formula & case & theory & remark & result \\
\hline
slab model of the orthorhombic Pbcn Hf0.5Zr0.5O2 (010) surface (free-standing, 8 cation layers) & indexed on a 4.9 × 5.7 × 5.2 Å cell, Hf and Zr in alternate planes, bare & HSE06 on r2SCAN+rVV10 geometries & not checked against measurements; the k-mesh can miss a band edge & EA (bulk band edge, higher-vacuum-level surface) 2.51 eV; EA (bulk band edge, lower-vacuum-level surface) 2.05 eV \\
free-standing (-111) slab of monoclinic (P21/c) ZrO2 with 5 cation layers & with 4 HF taken up on each face per 44 Å² cell & r2SCAN+rVV10 & not checked against measurements; sensitive to the arrangement of H; the k-mesh can miss a band edge & E_vac − E_CBM(bulk) averaged over both faces 2.59 eV \\
freestanding HfO2 membrane with (001) faces and 6 cation layers, derived from the polar oIII polymorph (Pca2_1) & polar axis c, with 1 × (O replaced by N on the positive face and H⁺ added on the negative face) per 26 Å² cell & HSE06 on r2SCAN+rVV10 geometries & not checked against measurements; sensitive to the arrangement of H; the k-mesh can miss a band edge & electron affinity from the bulk CBM at the positive polar surface 2.02 eV; electron affinity χ of the negatively poled surface, referenced to the bulk conduction band minimum 1.38 eV \\